DFT-HSE06 run on wurtzite aluminum nitride in P6₃mc, C_N-Sc_Al pair, in its lowest form at each charge (remark: the pair may not be bound; not checked against measurements) finished: transition level above valence band (0/-1) = 2.16 eV, pressure coefficient of the transition level's height above the valence band (0/-1) = 5 meV/GPa, pressure coefficient of the transition level's depth below the conduction band (0/-1) = 39 meV/GPa
G₀W₀@r²SCAN + r²SCAN+rVV10 relaxation energies run on GeAsSe in Pnna, point defect Clᵢ (remark: a lower state may be missing; a charge may not be stable; not converged with the cell's size; not checked against measurements) finished: transition level above valence band (+1/0) = 1.44 eV, transition level above valence band (0/-1) = 1.38 eV
DFT-HSE06 run on wurtzite gallium nitride in P6₃mc, Ca_Ga-P_N pair, net spin 0 μB at charge +1 and 1 μB at charge 0, in a metastable form at charge +1 (remark: it has rearranged away from the named sites) finished: transition level above valence band (+1/0) = 0.78 eV, transition level below conduction band (+1/0) = 2.43 eV
DFT-r2SCAN run on α-Al2O3 in R-3c, Ca on Al's site next to a vacancy of O, in its lowest form at each charge (remark: not checked against measurements) finished: transition level above valence band (+1/0) = 3.18 eV, pressure coefficient of the transition level's height above the valence band (+1/0) = -5 meV/GPa, pressure coefficient of the transition level's depth below the conduction band (+1/0) = 54 meV/GPa